Calculated properties

CaCrRh2 (P4/mmm), at 3 GPa; WC; net spin moment 0.5 μB/atom